DFT results

Q: What does r²SCAN+rVV10 give for the reaction O-H* + ZnEt2 → O-ZnEt* + C2H6 (first ligand exchange) on amorphous Al2O3 with 7.2 OH/nm² (surface supercell of 1.11 nm²) (remark: one patch of a glass that a learned potential made)?
A: The Bader charge of the reacting H atom at the transition state is 0.46 e, the Bader charge of the reacting Zn atom at the transition state is 0.97 e and the Bader charge of the reacting C atom at the transition state is -0.41 e.

Q: What does r²SCAN+rVV10 give for the reaction O-H* + Ta(NtBu)(NEt2)3 → O-Ta(NtBu)(NEt2)2* + HNEt2 (first ligand exchange) on hydroxylated m-ZrO2(001) (7.5 bridging OH nm⁻²) (surface supercell of 1.07 nm²) (remark: crowded by its periodic images)?
A: The Bader charge of the reacting H atom at the transition state is 0.61 e, the Bader charge of the reacting Ta atom at the transition state is 2.54 e and the Bader charge of the reacting N atom at the transition state is -1.23 e.

Task: estimate the r²SCAN+rVV10 result for the reaction O-H* + ZrCl4 → O-ZrCl3* + HCl (first ligand exchange) on hydroxylated TiO2 (anatase) (001), 4.7 terminal OH/nm^2 (surface supercell of 1.28 nm²).
Answer: Bader charge of the reacting H atom at the transition state 0.57 e, Bader charge of the reacting Zr atom at the transition state 2.48 e and Bader charge of the reacting Cl atom at the transition state -0.64 e